First-principles data

## ZrSiO4 (space group I41/amd), interstitial H next to interstitial H, charge +1, spin 1/2, about C1 symmetry, nucleus: Zr with 8 O at 2.16 to 2.49 Å, with the most spin
PBEsol on HSE06 geometries results
remark: not checked against measurements; this charge is never the stable one
quadrupole coupling eQVzz/h of ⁹¹Zr: -43.7 MHz

## amorphous Ga-Zn oxide (Ga:Zn = 1:2), O atom (bonded to 1 Ga and 3 Zn; to 4 Zn without the defect; 3.80 Å from the defect) at interstitial H (charge -1; as a hydroxyl; nearest metals Ga at 2.4 Å, Ga at 2.6 Å, Zn at 2.6 Å, Zn at 2.8 Å and Zn at 3.0 Å)
HSE06 on r²SCAN geometries results
remark: such values missed their lab check; a learned potential made the glass; metals trap two of the electrons, and in HSE06 such forms are almost never as stable as charge +1
quadrupole coupling C_Q of ¹⁷O: -1.79 MHz

## H-covered Si0.5Ge0.5(100) surface (2×1, 1 H on each dimer atom), etch step (*Si)GeH3 + *Ge-H → *Si + *Ge + GeH4(g) (GeH4 leaving, with a neighbour's H; once the site has reacted with 2 H2), reaction site: Ge, initial bonds to H: 1.53, 1.53 and 1.54 Å, to Si: 2.40 Å, bond broken: 2.40 Å, cell area: 1.22 nm²
transition-state theory on rev-vdW-DF2//r²SCAN+rVV10 results
remark: r2SCAN+rVV10 missed its lab check on barriers; one random arrangement of the alloy
log10 of the rate constant of crossing the barrier in s⁻¹ (25 °C): -11.5
log10 of the rate constant of crossing the barrier in s⁻¹ (250 °C): -0.6
log10 of the rate constant of crossing the barrier in s⁻¹ (600 °C): 5.2

## P on Ti's site in amorphous Ti42C17N41, mean over sites
RPBE on r²SCAN geometries results
remark: not checked against measurements; a learned potential made the glass; only 2 sites gave a value; sites were chosen for an easy hop of the host's atom
binding energy to a neighbouring Ti vacancy (positive if they attract): 0.72 eV

## wurtzite AlN (space group P63mc), Si on Al's site next to Y on Al's site, charge 0, spin 1/2, about C1 symmetry, nucleus: Al with 4 N at 1.88 to 1.90 Å, 5.28 Å from the atom with the most spin
PBEsol on HSE06 geometries results
quadrupole coupling eQVzz/h of ²⁷Al: 1.98 MHz
net spin on the atom (in its Voronoi cell): 0.009 electrons

## aqueous cleavage of the Si-Ge bond of SiH-Ge at a corner of a ten-atom cage cut from silicon and capped with H, as on a (111) face, with Si elsewhere (a cluster model of SiGe) by HF2⁻, explicit solvation by 3 further H2O, 1 mol dm⁻³ etchant, by an associative mechanism
ωB97M-V/C-PCM//B3LYP-D4 results
remark: this method missed its lab check; rough, as its top isn't a saddle; ωB97M-V's barriers for Ge and SiGe are far above those from measured etch rates
Gibbs energy barrier at 25 °C (largest rise from the reactants or any minimum reached first): 90.7 kJ/mol
log10 of the Eyring rate per bond in s⁻¹ (25 °C, 1 mol/L of etchant): -3.1

## bare θ-TaN(0001), ending in Ta, ordered monolayer of the amine C8H19N (R-NH2 → RNH2*, R = octyl), 4.48 molecules per nm², 1 per cell
rev-vdW-DF2 results
remark: this kind of calculation missed its lab check
monolayer thickness (from the uncoated surface's top atom to the molecules', not counting H): 10.8 Å

## an extra Ca atom in silicon-rich hydrogenated amorphous silicon nitride (SiN:H) with 13% H, mean over cells' lowest sites
r²SCAN results
remark: not checked against measurements; the glass is a bond-switching model; a charge between them is left out, as it didn't stay on the guest
transition level above valence band (+2/0): 1.12 eV